Compound	Case	Method	Remark	Result
silylated SiO<sub>2</sub> (α-cristobalite, (101) face) with 2.4 –OSi(CH₃)₃ and 2.4 residual OH per nm²	C atom (in a molecule with no bond to the surface; bonded to 2 H, C and Zn; one of 2 alike) of intact adsorbed ZnEt2, areal coverage of 0.61 per square nanometer	HSE06 ΔSCF on r2SCAN+rVV10 geometries	not checked against measurements; one of several forms of this termination	C 1s core-level shift vs. C bonded to 2 H, C and Zn in gas-phase ZnEt2 -1.26 eV
uncovered (111) face of copper	C atom (in C6H14N; bonded to H, N and 2 C; one of 2 alike) of the adsorbed product of the step SiH3(NiPr2) → SiH3* + NiPr2*, areal coverage of 1.14 per square nanometer	PBEsol ΔSCF on r2SCAN+rVV10 geometries	not checked against measurements; the product may have lower forms	core-level C 1s binding-energy shift (relative to C bonded to H, N and 2 C in gaseous SiH3(NiPr2), after adding the adsorbate-free surface's work function) -1.40 eV
hydroxylated m-ZrO<sub>2</sub>(-111) at a bridging OH coverage of 4.5 nm⁻²	C atom (in CH3AlCl; bonded to 3 H and Al) of the adsorbed product of the step O-H* + AlMe2Cl → O-AlMeCl* + CH4, areal coverage of 0.75 per square nanometer	r2SCAN ΔSCF on r2SCAN+rVV10 geometries	not checked against measurements; the product may have lower forms	C 1s binding energy shift relative to C bonded to 3 H and Al in gas-phase AlMe2Cl -1.70 eV; initial-state component of the C 1s core-level binding energy shift, referenced to C bonded to 3 H and Al in isolated gas-phase AlMe2Cl -0.55 eV; screening contribution to the C 1s CLS relative to gas-phase DMACl (C bonded to 3 H and Al) -1.15 eV
bare Mo(110)	C atom (bonded to 2 H and 2 C; C-C 1.53 to 1.54 Å) of intact adsorbed BuPO3H2, coverage 0.65 per nm²	RPBE ΔSCF on r2SCAN+rVV10 geometries	not checked against measurements	core-level C 1s binding-energy shift (relative to C bonded to 2 H and 2 C in gaseous BuPO3H2, 1.52 and 1.53 Å from its heavy neighbours, after adding the adsorbate-free surface's work function) -0.38 eV
cubic diamond (carbon)	N<sub>C</sub>–Ge<sub>C</sub> complex, charge +1, atom: C with 1 N at 1.52 Å and 3 C at 1.52 to 1.56 Å, 1.5 Å from the defect	r2SCAN ΔSCF	such values missed their lab check; one k-point can split like atoms by about 0.3 eV	C 1s core-level shift relative to the perfect crystal 2.21 eV; C 1s initial-state CLS vs. defect-free bulk 2.25 eV; final-state relaxation contribution to the C 1s BE shift from the perfect-lattice value -0.04 eV
uncovered (110) face of tantalum	C atom (in CH3; bonded to 3 H, and to 3 Ta of the surface) of reacted AlMe3 (split into C2H5Al (on Ta), H (on Ta) and CH3 (on Ta)), areal coverage of 0.81 per square nanometer	r2SCAN ΔSCF on r2SCAN+rVV10 geometries	not checked against measurements; other products may be lower	vacuum-referenced C 1s BE shift (adsorbate-free substrate's work function added) from the vapor-phase AlMe3 value for C with bonds to 3 H and Al -0.46 eV; initial-state part of the C 1s shift (relative to C bonded to 3 H and Al in gaseous AlMe3, after adding the adsorbate-free surface's work function) 2.73 eV; final-state (screening) part of the C 1s shift (relative to C bonded to 3 H and Al in gaseous AlMe3, after adding the adsorbate-free surface's work function) -3.19 eV
clean (-111) face of HfO<sub>2</sub> in the monoclinic phase	C atom (bonded to H, C and 2 Co) of intact adsorbed dicobalt hexacarbonyl tert-butylacetylene, areal coverage of 0.76 per square nanometer	HSE06 ΔSCF on r2SCAN+rVV10 geometries	not checked against measurements; at best metastable, as a reacted form is lower	core-level C 1s binding-energy shift (relative to C bonded to H, C and 2 Co in gaseous CCTBA) -1.23 eV
In<sub>2</sub>O<sub>3</sub>(111) (bixbyite, clean surface)	C atom (bonded to N and 2 C) of intact adsorbed aniline, areal coverage of 0.56 per square nanometer	PBEsol ΔSCF on r2SCAN+rVV10 geometries	not checked against measurements	ΔE<sub>B</sub>(C 1s) relative to C bound to N and 2 C in aniline(g) 0.31 eV